Calculated properties

binary-encounter-Bethe (BEB) theory on G0W0 levels//ωB97X-D3(BJ) run on gaseous Ir(NMe2)2, name: bis(dimethylamido)iridium (remark: not checked against measurements) finished: total electron ionization cross section at 8 eV = 0.106 Å², total electron ionization cross section at 10 eV = 1.49 Å², total electron ionization cross section at 12 eV = 3.24 Å², total electron ionization cross section at 15 eV = 6.11 Å², total electron ionization cross section at 20 eV = 11.7 Å², total electron ionization cross section at 30 eV = 19.3 Å²
r2SCAN ΔSCF run on amorphous Ga-Zn oxide (Ga:Zn = 1:1), Ga atom (with a share of the trapped electrons; neighbours O at 1.84, 1.97 and 2.02 Å; nearest metal Zn at 2.33 Å; 2.67 Å from the defect) at interstitial H (charge -1; as a hydroxyl; nearest metals Zn at 2.4 Å, Zn at 2.4 Å, Zn at 2.5 Å, Zn at 2.6 Å and Ga at 2.7 Å) (remark: not checked against measurements; a learned potential made the glass; metals trap two of the electrons; includes a lasting rearrangement of the glass; without the cell's charged background, about 0.2 eV higher per unit of positive charge) finished: gallium 2p core-level binding energy minus its mean value in the film without defects = -0.82 eV
ωB97M-V//r2SCAN+rVV10 run on ZrCl₄ on the clean TiO₂-terminated tetragonal SrTiO₃(001) surface, molecularly adsorbed at 0.83 per nm² (remark: not checked against measurements; the real surface's reconstruction is left out) finished: adsorption energy (negative if bound) = -5.61 eV
r²SCAN run on amorphous In-Ga-Zn oxide (In:Ga:Zn = 3:1:2), O atom (bonded to 1 In, 1 Ga and 2 Zn; 3.87 Å from the defect) at interstitial H (charge -1; as H on metal; nearest metals Ga at 1.7 Å, In at 1.9 Å, In at 2.3 Å, Zn at 3.2 Å and Ga at 3.5 Å) (remark: such values missed their lab check; a learned potential made the glass; usually not the lowest form at this charge) finished: ¹⁷O quadrupolar coupling constant C_Q = 2.09 MHz, electric field gradient asymmetry parameter = 0.63
rev-vdW-DF2 run on gaseous Tb(thd)3(C7H10N2) (C7H10N2 has SMILES CN(C)c1ccncc1), from the crystal with space group P21, 2 formula units per primitive cell finished: dipole moment μ = 7.59 D, mean Tb-O bond length = 2.294 Å, mean Tb-N bond length = 2.533 Å
RPBE on rescaled r2SCAN geometries run on Al₃Zr (zirconium trialuminide) (No. 139), free-standing (101) nanofilm (thickness 2 nm), D0₂₃, 41 atomic layers, symmetric Al termination, cleaved 0.49 Å above the next Al plane, 300 K, transport along [11̄1̄] (remark: not checked against measurements) finished: ballistic-limit G/W (chemical potential shift Δμ = -0.2 eV) = 6.12 G₀/nm, ballistic-limit G/W (chemical potential shift Δμ = -0.1 eV) = 6.58 G₀/nm, ballistic-limit G/W (chemical potential shift Δμ = +0.1 eV) = 4.75 G₀/nm, ballistic-limit G/W (chemical potential shift Δμ = +0.2 eV) = 4.52 G₀/nm
optB86b-vdW on r2SCAN geometries run on Os (osmium) (No. 194), Hf_Os (remark: not checked against measurements) finished: dissolution energy of Hf, referenced to bulk Hf = -0.43 eV
r2SCAN on r2SCAN+rVV10 geometries run on MgAl₂O₄ with an amorphous structure, one N2 molecule (remark: not checked against measurements; a learned potential made the glass; in some cells a lower path may be missing, or what the saddle joins is unconfirmed, or the top is approximate, as no saddle converged, or the gas is partly an ion, which semilocal DFT favours) finished: activation energy for permeation, from the gas phase to the top of the easiest path through the glass (median of 5 cells) = 4.11 eV
optB88-vdW//rev-vdW-DF2 run on reaction Mo(CH2CHCH2)Cp(CO)2* + H* → Mo(CH2CHCH2)(CO)2* + CpH* on Mo(111) (remark: this method puts whole depositions too far uphill) finished: reaction energy for separately adsorbed reactants and products = -0.31 eV
HSE06+rVV10 on r2SCAN+rVV10 geometries run on W adatom on suspended single-layer 1H-MoS₂ with a single Nb_Mo substitution (remark: not checked against measurements; the path crosses beside the opening; assumes that the spin changes freely; a lower state that displaces an atom of the sheet isn't counted) finished: permeation barrier across the sheet, referenced to the lowest-energy site = 2.27 eV
transition-state theory on PBEsol with r2SCAN+rVV10's prefactor run on adsorbed Zn monomer on ML 1T-ZrS₂ (remark: the same calculation in r2SCAN+rVV10 missed its lab check on barriers) finished: single-path hopping rate in the most favourable direction at 25 °C = 25000 s⁻¹, single-path hopping rate in the most favourable direction at 100 °C = 1.3e+06 s⁻¹, single-path hopping rate in the most favourable direction at 250 °C = 1.2e+08 s⁻¹, single-path hopping rate in the most favourable direction at 400 °C = 1.4e+09 s⁻¹
r²SCAN run on BAs (boron arsenide) (No. 216), gold on the boron sublattice at the As-core 90° Shockley partial dislocation, Burgers vector 1/6⟨112⟩, line along ⟨110⟩, glide plane (111), core structure: glide set, with the double-period reconstruction, one defect per 13.5 Å of line (remark: this method missed its lab check in Si; the core shifts or is rebuilt, so it depends on the defects' spacing; includes the potential of a charged line, which depends on the cell) finished: defect–dislocation interaction energy at defect charge q = -2, with attraction counted as positive = 4.03 eV